Calculated properties

## monoclinic HfO2 [P21/c], Ru on Hf's site, charge -2, atom: Hf with 7 O at 1.97 to 2.28 Å, 3.9 Å from the defect
PBEsol ΔSCF on r²SCAN geometries results
remark: such values missed their lab check, which had only other elements; the frozen core may make Hf's shifts 10 to 20% too large; less sure, as charge may have moved towards the hole
core-level Hf 4f binding-energy shift (relative to the perfect crystal): -0.81 eV

## ordered Hf$_{0.5}$Zr$_{0.5}$O$_{2}$ [Pc, monoclinic], magnesium substitutional on hafnium, polar orthorhombic phase, Hf and Zr in alternate (001) planes, charge -2, atom: Hf with 7 O at 2.05 to 2.28 Å, 3.6 Å from the defect
r²SCAN ΔSCF results
remark: such values missed their lab check, which had only other elements; the frozen core may make Hf's shifts 10 to 20% too large
core-level Hf 4f binding-energy shift (relative to the perfect crystal): -0.42 eV
initial-state part of the Hf 4f shift (relative to the perfect crystal): -0.43 eV
final-state (screening) part of the Hf 4f shift (relative to the perfect crystal): 0.01 eV

## hafnon (hafnium silicate), zinc substitutional on hafnium, charge -2, atom: Hf with 8 O at 2.02 to 2.31 Å, 3.5 Å from the defect
r²SCAN ΔSCF results
remark: such values missed their lab check, which had only other elements; the frozen core may make Hf's shifts 10 to 20% too large
core-level Hf 4f binding-energy shift (relative to the perfect crystal): -0.76 eV
initial-state part of the Hf 4f shift (relative to the perfect crystal): -0.76 eV
final-state (screening) part of the Hf 4f shift (relative to the perfect crystal): 0.00 eV

## TiN(001)/a-HfO$_{2}$/TiN(001) MIM structure with 5.2 added oxygen atoms per nm², Hf atom (bonded to 7 O at 2.07 to 2.38 Å and 1 F at 2.61 Å; bonded to the added F; 3.4 Å into the amorphous HfO2 from the electrode's outer plane) at F on O's site (1.9 Å into the amorphous HfO2 from the electrode's outer plane) in a stack
PBEsol ΔSCF on r²SCAN geometries results
remark: atoms' shifts narrowly missed their lab check; one small model of the interface; the stack has a lower, rebuilt form; the shift's zero is unsure by a few tenths of an eV; the frozen core made Hf's shifts 21% too large in test molecules
core-level Hf 4f binding-energy shift (relative to the mean line 3 to 5.5 Å from the metal in the amorphous HfO2 without the defect): 0.66 eV
initial-state part of the Hf 4f shift (relative to the mean line 3 to 5.5 Å from the metal in the amorphous HfO2 without the defect): 0.88 eV
final-state (screening) part of the Hf 4f shift (relative to the mean line 3 to 5.5 Å from the metal in the amorphous HfO2 without the defect): -0.22 eV